Simulation summary

NbZrTa2Si2 in No. 107 by TM -> formation energy from the elements -0.68 eV atom⁻¹